DFT results

Calculations on AgHg2InTe4 (I-42m) with r2SCAN+rVV10 yield an average volume per atom of 34.1 Å³/atom. Calculations on Ru₂MnGa (P4/mmm) with r2SCAN yield a L* value of 76, an a* (CIELAB colour) of 2, a CIE 1976 b* coordinate of -2 and a C* (CIELAB color) of 2. With r2SCAN, we obtain for ZrIrGe (Pnma) a worst-axis ρ0λ of 24.2 ×10⁻¹⁶ Ω m². With r2SCAN, we obtain for Mo₂GaB (P6₃/mmc) a R at λ = 450 nm of 45 %, a R at λ = 550 nm of 43 %, a R at λ = 633 nm of 46 % and a R at λ = 650 nm of 48 %. With r2SCAN, we obtain for MnRu₅Ir₆ (Cmmm) a number of 3d electrons per manganese atom in filled states of 5.5, an occupied Mn 3d band center relative to the Fermi level of -3.00 eV, a number of 4d electrons per ruthenium atom in filled states of 7.2, an occupied Ru 4d band center relative to the Fermi level of -3.29 eV, a number of 5d electrons per iridium atom in filled states of 7.8 and an occupied Ir 5d band center relative to the Fermi level of -3.79 eV. With r2SCAN+U shifted to the HSE06 gap, we obtain for Li₄FeHfO₆ (C2) a n(0) of 2.18, a high-frequency dielectric constant ε∞ of 4.77, an optical constant n at 589 nm of 1.83, a birefringence in the long-wavelength limit of 0.206, a birefringence (λ = 589 nm) of 1.387 and a lowest photon energy with direct absorption coefficient α_dir ≥ 1 μm⁻¹ of 1.86 eV. Calculations on La₃Pt₂Sn₇ (Cmmm) with r2SCAN yield a N(EF) with SOC of 0.33 per eV per atom. With r2SCAN, we obtain for LaMg₂Zn₂Sn₂ (R-3m) an average QTAIM charge of La of 1.36 e, an average QTAIM charge of Mg of 1.49 e, an average QTAIM charge of Zn of -0.60 e and an average QTAIM charge of Sn of -1.57 e.